Within optB86b-vdW on r2SCAN geometries, Na diffusion via vacancies in MoN (Pnma) (substituting for Mo, with an Mo vacancy partner, cell setting b < c < a) (remark: not checked against measurements; the perfect host can distort, which makes this less sure; a structure wasn't relaxed in its final electronic state) is found to have a vacancy–solute binding energy, positive for attraction of 0.11 eV.
In diffusion via vacancies in ZrN (Fm-3m) (on the N sublattice, in a pair with one N vacancy) was studied in PBEsol on r2SCAN geometries (remark: not checked against measurements), where its vacancy–solute binding energy, positive for attraction equals 0.19 eV.
Within RPBE on r2SCAN geometries, Bi migration by the vacancy mechanism in Ti2N (P42/mnm) (on Ti's site, paired with a vacancy of Ti) (remark: not checked against measurements; the host rearranges differently round the pair and the lone vacancy) is found to have a vacancy–solute binding energy, positive for attraction of 2.59 eV.
Rh migration by the vacancy mechanism in Ni3Si (Pm-3m) (on Ni's site, paired with a vacancy of Ni) was studied in DFT-r2SCAN (remark: not checked against measurements), where its vacancy–solute binding energy, positive for attraction equals 0.10 eV.
Zr diffusion via vacancies in HfB$_2$ (P6/mmm) (on the Hf sublattice, in a pair with one Hf vacancy) was studied in RPBE on r2SCAN geometries (remark: not checked against measurements; may not be converged with the cell's size), where its vacancy–solute binding energy, positive for attraction equals -0.01 eV.
Ir diffusion via vacancies in WSi$_2$ (I4/mmm) (starting from Ir_Si + V_Si, lowest-energy pair with Ir moved to the W site) was studied in PBEsol on r2SCAN geometries (remark: not checked against measurements; may not be converged with the cell's size; the host rearranges differently round the pair and the lone vacancy), where its vacancy–solute binding energy, positive for attraction equals 0.75 eV.
Ru diffusion via vacancies in TiAl$_3$ (I4/mmm) (starting from Ru_Al + V_Al, lowest-energy pair with Ru moved to the Ti site) was studied in PBEsol on r2SCAN geometries (remark: not checked against measurements; the host rearranges differently round the pair and the lone vacancy), where its vacancy–solute binding energy, positive for attraction equals 0.81 eV.
Within RPBE on r2SCAN geometries, K migration by the vacancy mechanism in HfN (Fm-3m) (on Hf's site, paired with a vacancy of Hf) (remark: not checked against measurements) is found to have a vacancy–solute binding energy, positive for attraction of 0.03 eV.
Bi diffusion via vacancies in TaSi$_2$ (P6$_2$22) (on the Si sublattice, in a pair with one Si vacancy) was studied in PBEsol on r2SCAN geometries (remark: not checked against measurements), where its vacancy–solute binding energy, positive for attraction equals 0.96 eV.
Within RPBE on r2SCAN geometries, Ti diffusion via vacancies in Ni$_2$Al$_3$ (P-3m1) (on the Ni sublattice, in a pair with one Ni vacancy) (remark: not checked against measurements) is found to have a vacancy–solute binding energy, positive for attraction of 1.20 eV.
Within PBEsol on r2SCAN geometries, K diffusion via vacancies in IrSi (Pnma) (substitutional on the Si site, paired with a Si vacancy, b < a < c setting) (remark: not checked against measurements; may not be converged with the cell's size; the host rearranges differently round the pair and the lone vacancy; in the lowest pair an atom of Ir has filled the Si vacancy and left its own site empty) is found to have a vacancy–solute binding energy, positive for attraction of 2.18 eV.
Cu migration by the vacancy mechanism in IrAl (Pm-3m) (on Ir's site, paired with a vacancy of Ir) was studied in PBEsol on r2SCAN geometries (remark: not checked against measurements; may not be converged with the cell's size), where its vacancy–solute binding energy, positive for attraction equals -0.14 eV.
Within PBEsol on r2SCAN geometries, In migration by the vacancy mechanism in TiB2 (P6/mmm) (on Ti's site, paired with a vacancy of Ti) (remark: not checked against measurements; may not be converged with the cell's size) is found to have a vacancy–solute binding energy, positive for attraction of 0.23 eV.
Within RPBE on r2SCAN geometries, Ir diffusion via vacancies in TiSi$_2$ (Fddd) (substituting for Ti, as a complex with a vacant Ti site, axes ordered a < b < c) (remark: not checked against measurements) is found to have a vacancy–solute binding energy, positive for attraction of 0.44 eV.
Bi diffusion via vacancies in NiSi (Pnma) (substitutional on the Si site, paired with a Si vacancy, b < a < c setting) was studied in PBEsol on r2SCAN geometries (remark: not checked against measurements), where its vacancy–solute binding energy, positive for attraction equals 0.69 eV.
Within optB86b-vdW on r2SCAN geometries, In diffusion via vacancies in MoP (P-6m2) (on the Mo sublattice, in a pair with one Mo vacancy) (remark: not checked against measurements; a structure wasn't relaxed in its final electronic state) is found to have a vacancy–solute binding energy, positive for attraction of 0.37 eV.